First-principles data

- pristine Cu2O(111), surface Cu atom (bonded to O; 2.8 Å below the adsorbate-free surface's top heavy atom) beside reacted Si2Cl6 (split into Cl4Si2 (on Cu and O) and 2 × Cl (on Cu)), adsorbed at a surface density of 0.81 × 10¹⁴ per cm²: r2SCAN ΔSCF on r2SCAN+rVV10 geometries (remark: its lab check passed, but had no case like this; another termination may be more stable; the surface is metastable, as it has a lower form; its calibration, in a metal, may not carry over; other products may be lower; less sure, as electrons probably drifted into a level that the hole pulls down; less sure for a transition metal in a compound) core-level Cu 2p3/2 binding energy (from the vacuum level of the adsorbate-free surface, calibrated to one measured line) 937.30 eV
- ZrSiO4 (space group I41/amd), Al on Si's site next to interstitial H, charge +1, spin 1/2, about C1 symmetry, nucleus: Zr with 8 O at 2.06 to 2.32 Å, 2.23 Å from the atom with the most spin: hybrid DFT (HSE06) (remark: the isotropic part is numerically unsure by about 3 MHz; the isotropic part lacks core polarization) isotropic ⁹¹Zr hyperfine coupling a 8.09 MHz
- β-Si3N4(0001) termination carrying 6.0 NH2 + 6.0 NH per nm², Hf atom (in Cl5H5HfN3Si2; bonded to 3 N, and to 4 N of the surface) of the adsorbed product of the step Hf-N-H* + Si2Cl6 → Hf-N-Si(SiCl3)Cl2* + HCl (earlier: HfCl4 binds at N-H and loses Cl as HCl, then NH3 replaces the grafted group's Cl with NH2, releasing HCl (three times); SiCl3 = trichlorosilyl), adsorbed at a surface density of 0.67 × 10¹⁴ per cm²: HSE06 ΔSCF on r2SCAN+rVV10 geometries (remark: not checked against measurements; the product may have lower forms; less sure for a transition metal in a compound) core-level Hf 4f7/2 binding-energy shift (relative to Hf bonded to 4 Cl in gaseous HfCl4) -4.88 eV
- Al3Sc (space group Pm-3m, cubic), L12 phase, under P = −2 GPa, tensile loading along [100], remaining stress components relaxed, stress and strain referred to the hydrostatic state: DFT (r2SCAN) distance between the Al-Al neighbours that the load stretches most (at 0% tensile strain) 2.908 Å, distance between the Al-Al neighbours that the load stretches most (at 1% tensile strain) 2.921 Å, distance between the Al-Al neighbours that the load stretches most (at 2.5% tensile strain) 2.940 Å, distance between the Al-Al neighbours that the load stretches most (at 5% tensile strain) 2.973 Å, distance between the Al-Al neighbours that the load stretches most (at 7.5% tensile strain) 3.007 Å, distance between the Al-Al neighbours that the load stretches most (at 10% tensile strain) 3.040 Å
- wurtzite AlN (space group P63mc), B on Al's site next to Zr on Al's site, charge -1, Cs symmetry: RPBE at r2SCAN's lattice bond length B-N (the shortest at the defect) 1.455 Å
- cubic Y2O3 (space group Ia-3), Ge on Y's site next to interstitial H, charge +2, C1 symmetry, local vibrational mode: the 2nd highest of 3 found about its light atoms, a bend or wag of H across its bond to O: PBEsol at r2SCAN's lattice harmonic wavenumber 984 cm-1
- the reactant complex of the gas-phase protolysis Hf(N(CH3)2)4 + H2O2 → Hf(N(CH3)2)3(OOH) + HN(CH3)2, singlet: ωB97M-V//ωB97X-D3(BJ) (remark: not checked against measurements) enthalpy at 298 K relative to the separated reactants -51.7 kJ/mol
- one adsorbed Sb atom on an Ir(111) substrate: RPBE (remark: the same calculation in r2SCAN+rVV10 missed its lab check on barriers) hopping diffusion barrier in the easiest direction 0.287 eV